Compound & Symmetry & Method & Remark & Result \\
\hline
Zr2Ag2Mg3Sn & Fmmm & SevenNet-0 (machine-learned potential) & - & E$_{form}$ -0.13 eV per atom \\
MnFe3B4 & C2/m & hybrid DFT (HSE06) & doubtful: it includes the strain energy of another functional's geometry & E$_{form}$ -0.14 eV per atom \\
hexagonal NaGaAsH & P6$_{3}$mc, No. 186 & DFT (PBEsol) & - & elastic modulus C$_{33}$ 38.92 GPa; elastic modulus C$_{44}$ 19.12 GPa; ν$_{VRH}$ 0.223; longitudinal wave velocity of the polycrystalline aggregate 4.274 km s⁻¹; polycrystalline transverse sound velocity 2.551 km s⁻¹; elastic Debye temperature θ$_{D}$ 318.3 K \\
tetragonal Nb$_{5}$MoSn$_{2}$ & P-4m2, No. 115 & DFT (r2SCAN) & - & volume 18.2 A^3/atom \\
C7H6N2 & P21 & HSE06+D3 & - & CBM effective mass 2.69 m₀ \\
Au2Se & Pn-3m & hybrid DFT (HSE06) & - & CBM effective mass 0.31 m₀ \\
cubic Hf$_{2}$PdZn & Fm-3m, No. 225 & DFT (r2SCAN) & - & near-Fermi-level density of states (DOS, window half-width ≈ 0.2 eV) 1.204 states/eV per atom; mean magnitude of the group velocity on the Fermi surface 3.048 10⁵ m/s \\
trigonal IrAg$_{2}$CuAl$_{4}$ & P3m1, No. 156 & DFT (PBEsol) & - & volume 15.6 A^3/atom \\
cubic Mn$_{7}$Ge & Fm-3m, No. 225 & DFT-LDA & doubtful: it includes the strain energy of another functional's geometry & E$_{form}$ 0.86 eV per atom \\
trigonal Pb$_{2}$CdZnO$_{2}$S$_{2}$ & P3m1, No. 156 & GLLB-SC & - & computed E$_{gap}$ 3.45 eV \\
Te4As3PSe2 & Cm & HSE06+D3(BJ) & - & computed E$_{gap}$ 0.55 eV \\
monoclinic In$_{2}$SnI$_{4}$ & C2/m, No. 12 & SG4 & - & volume 43.2 A^3/atom \\
RbTlLi2Cd2Te4 & C222 & DFT (PBEsol) & - & E$_{form}$ -0.68 eV per atom \\
SnSiC2 & R3m & rev-vdW-DF2 & - & near-Fermi-level density of states (DOS, window half-width ≈ 0.2 eV) 0.101 states/eV per atom \\
triclinic Ta$_{3}$NbSn$_{2}$O$_{12}$ & P1, No. 1 & DFT (PBEsol) & - & a-axis lattice constant 4.861 Å; lattice parameter b 5.551 Å; cell parameter along the c axis 8.937 Å; calculated density 7.623 g/cm^3; avg. NN distance r$_{NN}$ 1.930 Å \\
rhombohedral InGa$_{3}$BSb$_{5}$ & R3m, No. 160 & DFT (r2SCAN) & - & E$_{form}$ 0.01 eV per atom \\